First-principles data

Q: What does rVV10 give for Ga2TeSe (space group Pnma)?
A: The formation enthalpy is -0.42 eV per atom.

Q: What does r2SCAN meta-GGA give for a neutral As-site vacancy in In3AsS2 (space group No. 71) (30-atom supercell)?
A: The average DOS within approximately ±0.4 eV of the Fermi level is 0.238 states/eV per atom.

Q: What does mBEEF give for the (101) surface of Ti2Te (space group I4/mmm) (13.0 Å film)?
A: The work function φ is 2.72 eV.

Q: What does GGA-PBEsol give for a neutral Pt-on-Ni antisite (site 1 of 2) in CoPtNi6 (space group No. 187) (supercell size: 24 atoms, reference: pure elements)?
A: The formation energy is 0.07 eV.

Q: What does PET-OMAD-S (machine-learned potential) give for ordered Hf0.5Ti0.5SSe (space group No. 6) (remark: doubtful: it includes the strain energy of another functional's geometry)?
A: The formation enthalpy is -1.34 eV per atom.

Task: estimate the r2SCAN meta-GGA result for In2Sn7 (space group No. 162).
Answer: mean atomic volume 27.3 Å3/atom

Q: What does HISS+SOC give for the (10-10) Pb5CdS6 surface (space group No. 164) (d_slab = 7.1 Å) (remark: doubtful: it includes the strain energy of another functional's geometry)?
A: The surface energy γ is 0.29 J/m^2.

Task: estimate the SCAN result for ordered RuAs1.5P0.5 (space group No. 6) (remark: doubtful: the k-points may have missed a band edge, or a crossing of bands).
Answer: calculated largest spacing between adjacent energy levels near the Fermi level 0.535 eV and calculated energy gap between occupied and unoccupied states 0.535 eV